First-principles data

| Formula | Space group | Functional | Real part of the dielectric function at 633 nm | Imaginary dielectric function ε2(633 nm) |
|---|---|---|---|---|
| Mg5InAl | P4/mmm | r2SCAN | -24 | 22 |
| Ca4Ag2N | I4_1/amd | r2SCAN | 5.5 | 9.6 |